We ran rVV10 on a two-dimensional (2D) nanosheet of silicon ditelluride (P2₁/c) (1L) and found that its cleavage energy Ecl is 0.3 J/m2.